Simulation summary

Calculations on an additional rhodium atom in the amorphous Ta3N5 matrix (q = +3 e, Fermi level in mid-gap, arithmetic mean over the global-minimum sites of the cells) with r2SCAN (remark: not checked against measurements; a learned potential made the glass) yield a solution energy with bulk rhodium as the reference state of -0.41 eV and a solution energy (atomic Rh reference) of -5.81 eV.
With r2SCAN+rVV10, we obtain for the band of the bend of OH bonded to Si (one mode per cell) at the reacting site after the step O-SiMe3* + GaMe3 → O-GaMe2* + SiMe4 (earlier: SiMe3(NMe2) binds at O-H and loses NMe2 as HNMe2) on α-cristobalite SiO2(101) with a single-silanol density of 4.9 nm⁻² (1.6 nm² supercell) (remark: not checked against measurements; the product may have lower forms) a per-cell infrared absorption intensity for light polarized normal to the surface of 4.1 km/mol.
Calculations on the reaction Cu(CH3CH(CH2)CH3)* + H* → Cu* + CH3CH(CH3)CH3* on Al/Cu-terminated θ-CuAl2(101) with rev-vdW-DF2 (remark: this method missed its lab check; a bond is so stretched that an adsorbate may be little more than its pieces; the barrier may be far too high, as the path may not begin at the reactant's lowest pose; the path may not begin at the reactant's pose) yield an activation energy relative to the separately adsorbed reactants of 0.97 eV.
Calculations on molybdenum at the indium position next to nitrogen at the oxygen position in bixbyite In2O3 (Ia-3) (charge +2, on the In site with 6 O at 2.13 to 2.23 Å, atom: N with 1 Mo at 1.75 Å and 3 In at 2.36 to 2.45 Å, part of the defect) with PBEsol ΔSCF on r2SCAN geometries (remark: such values missed their lab check) yield a N 1s binding energy minus that of nitrogen substituting for oxygen in charge state -1 of 2.34 eV.
With PBEsol on HSE06 geometries, we obtain for germanium at the yttrium position next to an oxygen vacancy in cubic Y2O3 (Ia-3) (charge -2, spin 1/2, on the Y site with 6 O at a mean 2.28 Å, about C1 symmetry, nucleus: Y with 5 O at 2.20 to 2.36 Å and 1 Ge at 2.94 Å, 2.94 Å from the atom with the most spin) (remark: the isotropic part lacks core polarization) an isotropic HFCC of ⁸⁹Y of -47.0 MHz and a ⁸⁹Y uniaxial hyperfine constant (A∥ − a_iso)/2 of -3.45 MHz.
Calculations on lanthanum at the aluminum position next to the oxygen self-interstitial in alpha-Al2O3 (R-3c) (charge +1, spin 1/2, about C1 symmetry, nucleus: La with 11 O at 2.12 to 3.04 Å, part of the defect, 2.56 Å from the atom with the most spin) with DD-PBE0 on HSE06 geometries yield a spin-up minus spin-down electron count in the atom's Voronoi cell of -0.004 electrons.
Calculations on selenium at the phosphorus position next to a phosphorus vacancy in InP (charge +1, spin 1/2, about C1 symmetry, nucleus: P with 4 In at 2.54 to 2.57 Å, 6.46 Å from the atom with the most spin) with DD-PBE0 on HSE06 geometries (remark: this charge is never the stable one) yield a spin-up minus spin-down electron count in the atom's Voronoi cell of 0.060 electrons.
With r2SCAN molecular dynamics, we obtain for the recoil ejection of SiI from the surface of H-terminated Si(100)-(2×1) (initially one H per dimer atom) with 5.1 H atoms per nm² replaced by I (single 28.13 eV recoil event, entire SiI fragment knocked perpendicularly away from the surface, initially held by 3 Si–Si bonds with its Si atom 2.35 Å lower than the highest atom, lateral cell area 1.18 nm², 0 K) a change in potential energy ΔU at t = 8.91 fs of 0.89 eV, a change in potential energy ΔU at t = 18.1 fs of 2.65 eV, a change in potential energy ΔU at t = 27.41 fs of 4.26 eV, a change in potential energy ΔU at t = 36.87 fs of 5.25 eV, a change in potential energy ΔU at t = 46.49 fs of 6.07 eV and a change in potential energy ΔU at t = 56.3 fs of 6.89 eV.
Calculations on interstitial vanadium diffusion in TaSi2 (P6222) with RPBE on r2SCAN geometries (remark: not checked against measurements) yield an activation energy for migration in three dimensions of 1.46 eV and a solution energy at the highest saddle point, relative to bulk V of 4.92 eV.
Calculations on one Mn atom adsorbed on the Mo(110) slab with an applied equibiaxial tensile strain of 3% with r2SCAN+rVV10 (remark: this method missed its lab check on metal adatoms) yield an adsorption energy relative to the free atom (negative = bound) of -3.321 eV.
Calculations on interstitial-type H defect near the boundary of non-crystalline HfO2 on non-crystalline In2O3 (depth of 0.6 Å in amorphous In2O3 from interface 1, 1 O neighbor(s) in charge state +1, 2 Hf and 1 In neighbor(s) in charge state -1) with TASK (remark: one site in one model; one charge is only metastable; its depth differs with its charge; the same calculation in HSE06 missed its lab check) yield a thermodynamic transition level ε(+1/0) relative to the valence band maximum of amorphous In2O3 of 4.90 eV and a thermodynamic transition level ε(+1/-1) relative to the valence band maximum of amorphous In2O3 of 2.78 eV.
Calculations on N on O's site next to Ta on Hf's site in monoclinic HfO2 (P21/c) (charge +1, spin 1/2, on the O site with 3 Hf at a mean 2.08 Å, about C1 symmetry, nucleus: Ta with 6 O at 1.94 to 2.17 Å and 1 N at 2.02 Å, part of the defect, 2.02 Å from the atom with the most spin) with HSE06 (remark: transition-metal guests' couplings missed their lab check; this charge is never the stable one; the PAW potential made test molecules' isotropic parts too large; the isotropic part lacks core polarization; in a test radical the isotropic part was over 25% off the all-electron value) yield a ¹⁸¹Ta principal hyperfine constant of smallest magnitude of -69.1 MHz, a tantalum-181 hyperfine A-tensor principal value of intermediate magnitude of -73.2 MHz and a largest-magnitude principal value of A(¹⁸¹Ta) of -81.3 MHz.